Calculations on the (001) surface of LaIrGe2 (space group Cmcm) (4.4 Å film) with HSE06 yield a density of states N(E) averaged over approximately EF ± 0.2 eV of 0.543 states/eV per atom.

Calculations on the (010) surface plane of monoclinic Co₄Al₅Si (space group C2/m, #12) (5.9 Å thin film) with r²SCAN-L yield a density of states N(E) averaged over approximately EF ± 0.2 eV of 0.713 states/eV per atom.